Within DFT (PBEsol), AlPt2V [No. 225] (remark: doubtful: two programs disagree under PBEsol) is found to have a R(589 nm) of 43.74 %, an extinction coefficient at 589 nm of 2.321 and a 193 nm refractive index of 1.571. Within DFT (LDA), RhAgSe2 [No. 166] is found to have a R(589 nm) of 53.84 %, a 589 nm refractive index of 3.318, an extinction coefficient at 589 nm of 3.179, a 193 nm refractive index of 1.558 and an extinction coefficient at 193 nm of 1.571.